crystal	symmetry	case	theory	remark	result	experiment
AgBi2Te4	R-3m	-	RPBE	on (0001)	PZC (RPBE) 0.35 V; double-layer capacitance (RPBE) 13.4 μF/cm²	-
Sc3V11C12	C2/m, #12	-	r2SCAN	-	density ρ 5.23 g/cm^3; E_compound − E_competing phases 86 meV/atom; energy of cohesion 6.53 eV/atom; N(E_F) 0.44 per eV per atom	-
Cu3MoAsSe3	Pma2, #28	-	r2SCAN	-	density ρ 5.70 g/cm^3; E_compound − E_competing phases 11 meV/atom; energy of cohesion 3.80 eV/atom	-
Fe4NiSb4	I4/m, #87	-	r2SCAN	-	density ρ 7.56 g/cm^3; E_compound − E_competing phases 129 meV/atom; energy of cohesion 3.66 eV/atom; N(E_F) 0.44 per eV per atom	-
BaB2O4	R-3, #148	-	r²SCAN+rVV10	-	elastic shear modulus 16 GPa; Young's modulus E 44 GPa	BaB2O4 (β, R3): shear modulus = 11 GPa; BaB2O4 (phase not stated): Young's modulus = 30 GPa
BaSiO3	P2_12_12_1, #19	(001) slab	r2SCAN	-	VBM depth below vacuum (semi-local functional) 5.51 eV; depth of the conduction band minimum below the vacuum level in semilocal DFT 0.16 eV	-
NaSiTe2	P-42_1c, #114	-	r²SCAN+rVV10	-	ΔE_f -0.5 eV/atom	-
BaNd2Ir2H12Te	C2/m	-	r2SCAN	-	elastic shear modulus 34 GPa; Young's modulus E 83 GPa	-
NaBiS2	P4_12_12, #92	-	r²SCANh	-	average volume per atom 24 Å³ per atom	-
Zr2O3	P-4m2	(101) surface, sites: 1	RPA, on RPBE's structures	-	ΔE_H* (RPA) -0.92 eV	-
Bi4Mo2O11(O2)	P1, #1	-	r²SCAN+rVV10	-	density ρ 7.49 g/cm^3; E_compound − E_competing phases 101 meV/atom; energy of cohesion 4.70 eV/atom	-
Na5WSbSe8	C2, #5	-	r2SCAN	-	theoretical energy gap 1.6 eV	-